| compound | space group | case | theory | result |
|---|---|---|---|---|
| ScYAsSb | R3m, #160 | - | PBEsol | average DOS within approximately ±0.4 eV of the Fermi level 0.197 states/eV per atom |
| Zr2PtPdAl2 | P-6m2, #187 | neutral Pt vacancy defect (Vac_Pt), 36-atom cell | rev-vdW-DF2 | average DOS within approximately ±0.4 eV of the Fermi level 0.600 states/eV per atom |
| TaRhCo4 | F-43m, #216 | Hf incorporated on the Ta sublattice (Hf_Ta), 1 in 4 | r2SCAN | average DOS within approximately ±0.4 eV of the Fermi level 1.018 states/eV per atom; spin polarization P close to the Fermi level -58.34 %; total magnetization of the cell 28.55 Bohr magnetons; largest local spin magnetic moment μ_spin 1.870 Bohr magnetons |
| Cu3AsS4 | P-43m, #215 | - | LDA | average DOS within approximately ±0.4 eV of the Fermi level 0.395 states/eV per atom |